Simulation summary

compound & functional & r_Zr–Br (new bond in product 1) [Å] & Mayer bond order of the new Zr-Br bond in the first product & Hirshfeld charge of Zr in the first product [e] & d(B–Cl) of the new bond in the second product [Å] & B-Cl Mayer BO (bond formed, product 2) & Hirshfeld charge at the B center of the second product [e] \\
\hline
metathesis reaction ZrCl4 + BBr3 → ZrBrCl3 + BBr2Cl in the gas phase & ωB97X-D3(BJ) & 2.46 & 1.12 & 0.60 & 1.73 & 1.36 & 0.11 \\